Calculated properties

## antipolar orthorhombic (Pbca) HfO2 doped with 6.25 cat.% Y, charge-compensated by oxygen vacancies on 1.56% of the O sites, zero external stress, random alloy modelled by one Hf30Y2O63 SQS
HSE06 on r2SCAN+rVV10 geometries results
remark: not checked against measurements
total energy difference with respect to the polar Pca2_1 polymorph: -8.8 meV per formula unit

## amorphous InGaZnO_x (In/Ga/Zn molar ratio 2/1/1), Zn atom (with a share of the trapped electrons; neighbours O at 1.92 and 1.95 Å; nearest metal Ga at 2.45 Å; 1.55 Å from the defect) at an O vacancy (charge 0; the missing O was bonded to 1 In, 1 Ga and 1 Zn; nearest metals Zn at 1.5 Å, Ga at 1.7 Å, In at 2.1 Å, Ga at 2.9 Å and Zn at 3.5 Å)
HSE06 ΔSCF on r2SCAN geometries results
remark: not checked against measurements; a learned potential made the glass
ΔE_B(Zn 2p) with respect to the pristine-film Zn average: 0.48 eV

## cadmium telluride (space group F-43m, cubic), Shockley partial of 90° character, Burgers vector 1/6⟨112⟩, line along ⟨110⟩, glide plane (111), core structure: glide set, unreconstructed, dipole array with cores 22 Å apart
dielectric-dependent r2SCAN hybrid on r2SCAN geometries results
remark: not checked against measurements; the cell has little or no gap, so it may not be converged
total energy per unit length of dislocation line, E_core + E_el + E_SF, Cd/Te core average: 0.361 eV/Å

## non-crystalline InGaZnO4, O atom (bonded to 1 In, 1 Ga and 2 Zn; 3.12 Å from the defect) at interstitial H (charge -1; as a hydroxyl; nearest metals Zn at 2.4 Å, Zn at 2.4 Å, Zn at 2.4 Å, Zn at 2.9 Å and Zn at 3.0 Å)
r²SCAN results
remark: such values missed their lab check; a learned potential made the glass; metals trap two of the electrons, and in HSE06 such forms are almost never as stable as charge +1; includes a lasting rearrangement of the glass
¹⁷O C_Q: -3.72 MHz
asymmetry parameter of the nuclear quadrupole interaction: 0.78

## one Ar atom on free-standing graphene with a six-atom hole (one ring) whose 6 rim atoms are replaced by O
rev-vdW-DF2 on r2SCAN+rVV10 geometries results
remark: r2SCAN+rVV10 missed its lab check on the few such cases measured
adsorption energy E_ads in the physisorbed state (negative when bound): -0.112 eV

## Ti2AlC (space group P6_3/mmc, hexagonal), one H atom captured by the C monovacancy, nearest neighbors of H: 6 Ti
r²SCAN results
smallest ħω of the three localized H modes in a rigid host lattice: 84 meV
H vibrational energy ħω (middle of three modes, frozen host lattice): 108 meV
vibrational quantum hν of H in a rigid host (stiffest of three modes): 108 meV

## diffusion of the Al vacancy along the metastable form of the coincidence interface of IrAl(110) with O-terminated α-quartz SiO2(0001), 10:6 supercell match, relative rotation 0°, with the strain (1.4% and -0.6%) applied to SiO2
PBEsol results
remark: the same calculation in r2SCAN missed its lab check; an idealized interface; the clean interface may be only metastable
migration energy along [001]: 3.41 eV
migration energy along [1-10]: 3.29 eV
lowest activation energy for migration along the boundary minus that in the bulk: 0.84 eV
migration barrier in the easiest direction minus the bulk's, plus the segregation energy: 1.61 eV

## a free-standing (110) film of 8 cation layers cut from cubic (Fm-3m) HfO2, with 2 H2O taken up on each face per 36 Å² cell
one-shot HSE06 on r2SCAN+rVV10 orbitals and geometries results
remark: not checked against measurements
ΔE_bulk of the parent phase relative to the m-phase (P21/c): 238.1 meV per cation

## Ta(N(CH3)2)3N adsorbed on N-terminated ε-TaN(10-11)
r2SCAN+rVV10//rev-vdW-DF2 results
remark: the same calculation in rev-vdW-DF2 missed its lab check
energy of formation from Ta(s), CH4(g), NH3(g) and H2(g): 0.58 eV

## (10-10) LaCl3, reaction La* + Cl* + HI(g) → LaI* + HCl(g) at a top La atom (originally bonded to 8 Cl), in-plane supercell area: 1.96 nm2
ωB97M-V//r2SCAN+rVV10 results
remark: not checked against measurements
reaction energy of ligand uptake: -0.06 eV

## gas-phase dissociation SeCl(OMe)⁺ → Se(OMe) + Cl⁺
ωB97M-V//ωB97X-D3(BJ) results
remark: not checked against measurements
ΔE_diss(0 K): 6.94 eV

## the aqueous cleavage of the Si-N bond of SiF3-N(SiH3)2 (a cluster model of silicon nitride) by HF with H3PO4, 3 further explicit waters, etchant at 1 mol/L, its parts already together, associative path
ωB97M-V/SMD//B3LYP-D4 results
remark: this method missed its lab check; ωB97M-V's Si-N barriers are far below those from measured etch rates
gas-phase electronic component of the free-energy barrier at 25 °C: -7.2 kJ/mol
continuum solvation component of the Gibbs free energy barrier at 25 °C: 62.3 kJ/mol
zero-point energy contribution to the Gibbs free energy of activation at 25 °C: -3.5 kJ/mol
thermal enthalpy contribution to the Gibbs free energy of activation at 25 °C: 1.6 kJ/mol
−TΔS‡ at 25 °C: -5.4 kJ/mol